First-principles data

crystal	symmetry	functional	result
Sr2ZrSnO6	Fm-3m	r2SCAN meta-GGA	principal EFG component V$_{zz}$ at the Sr site 0.00 ×10²¹ V/m²; principal EFG component V$_{zz}$ at the Zr site 0.00 ×10²¹ V/m²; principal EFG component V$_{zz}$ at the Sn site 0.00 ×10²¹ V/m²; principal EFG component V$_{zz}$ at the O site 3.37 ×10²¹ V/m²; asymmetry parameter η of the O EFG tensor 0.00; magnitude of e²qQ/h at the O site 2.09 MHz
CrRh$_{2}$Pd	P4/mmm	r2SCAN meta-GGA	principal EFG component V$_{zz}$ at the Cr site -1.30 ×10²¹ V/m²; asymmetry parameter η of the Cr EFG tensor 0.00; magnitude of e²qQ/h at the Cr site 4.72 MHz; max. NQR freq. (Cr) 2.36 MHz; principal EFG component V$_{zz}$ at the Rh site 1.18 ×10²¹ V/m²; asymmetry parameter η of the Rh EFG tensor 0.00
Hf4In5Al2	P2/m	r2SCAN meta-GGA	principal EFG component V$_{zz}$ at the Al site -1.01 ×10²¹ V/m²; asymmetry parameter η of the Al EFG tensor 0.99; magnitude of e²qQ/h at the Al site 3.58 MHz; max. NQR freq. (Al) 0.949 MHz
KNa$_{5}$Be$_{8}$O$_{11}$	P$\bar{1}$	r2SCAN meta-GGA	principal EFG component V$_{zz}$ at the K site 3.09 ×10²¹ V/m²; asymmetry parameter η of the K EFG tensor 0.59; magnitude of e²qQ/h at the K site 4.51 MHz; max. NQR freq. (K) 2.38 MHz
La$_{2}$Pd$_{4}$ZnP$_{3}$	P$\bar{4}$m2	r2SCAN meta-GGA	principal EFG component V$_{zz}$ at the La site -3.19 ×10²¹ V/m²; asymmetry parameter η of the La EFG tensor 0.72; magnitude of e²qQ/h at the La site 15.9 MHz; max. NQR freq. (La) 3.22 MHz; principal EFG component V$_{zz}$ at the Zn site -0.34 ×10²¹ V/m²; asymmetry parameter η of the Zn EFG tensor 0.00
Sr$_{4}$Pd$_{2}$Bi$_{5}$	P2/m	r2SCAN+rVV10	principal EFG component V$_{zz}$ at the Pd site 8.88 ×10²¹ V/m²; asymmetry parameter η of the Pd EFG tensor 0.20; magnitude of e²qQ/h at the Pd site 142 MHz; max. NQR freq. (Pd) 42.2 MHz
Ra(OH)At·4H$_{2}$O	P$\bar{1}$	r2SCAN+rVV10	principal EFG component V$_{zz}$ at the Ra site 20.5 ×10²¹ V/m²; asymmetry parameter η of the Ra EFG tensor 0.20; principal EFG component V$_{zz}$ at the At site 10.1 ×10²¹ V/m²; asymmetry parameter η of the At EFG tensor 0.66
SrCu$_{7}$O$_{12}$	Im$\bar{3}$	r2SCAN meta-GGA	principal EFG component V$_{zz}$ at the Sr site 0.00 ×10²¹ V/m²; principal EFG component V$_{zz}$ at the O site -15.9 ×10²¹ V/m²; asymmetry parameter η of the O EFG tensor 0.29; magnitude of e²qQ/h at the O site 9.84 MHz; max. NQR freq. (O) 2.90 MHz
Sc$_{3}$GeN	Pm$\bar{3}$m	r2SCAN meta-GGA	principal EFG component V$_{zz}$ at the Sc site -9.40 ×10²¹ V/m²; asymmetry parameter η of the Sc EFG tensor 0.00; magnitude of e²qQ/h at the Sc site 50.0 MHz; max. NQR freq. (Sc) 10.7 MHz; principal EFG component V$_{zz}$ at the Ge site 0.00 ×10²¹ V/m²; principal EFG component V$_{zz}$ at the N site 0.00 ×10²¹ V/m²
Sc$_{2}$TaC$_{3}$	C2/m	r2SCAN meta-GGA	principal EFG component V$_{zz}$ at the Ta site -3.68 ×10²¹ V/m²; asymmetry parameter η of the Ta EFG tensor 0.09; magnitude of e²qQ/h at the Ta site 282 MHz; max. NQR freq. (Ta) 60.4 MHz
ScRuAl	I4mm	r2SCAN meta-GGA	principal EFG component V$_{zz}$ at the Sc site -1.29 ×10²¹ V/m²; asymmetry parameter η of the Sc EFG tensor 0.00; magnitude of e²qQ/h at the Sc site 6.84 MHz; max. NQR freq. (Sc) 1.47 MHz; principal EFG component V$_{zz}$ at the Ru site -3.72 ×10²¹ V/m²; asymmetry parameter η of the Ru EFG tensor 0.00
indium(I) fluoride (InF)	P4/nmm	r2SCAN+rVV10	principal EFG component V$_{zz}$ at the In site -5.89 ×10²¹ V/m²; asymmetry parameter η of the In EFG tensor 0.00; magnitude of e²qQ/h at the In site 110 MHz; max. NQR freq. (In) 18.3 MHz; principal EFG component V$_{zz}$ at the F site 0.75 ×10²¹ V/m²; asymmetry parameter η of the F EFG tensor 0.00